First-principles data

Crystal, Symmetry, Case, Method, Long-wave refractive index by independent particles, Long-wave birefringence by independent particles
Ba2HfS4, I4/mmm, "gap: G0W0, wavelength: 589, thickness: 500", "r²SCAN with independent particles and G0W0's gap, at long wavelengths", 2.38, 0.025
Mg3SeS2, Cmc2_1, "gap: HSE06, wavelength: 589, thickness: 500", "r²SCAN with independent particles and HSE06's gap, at long wavelengths", 2.01, 0.017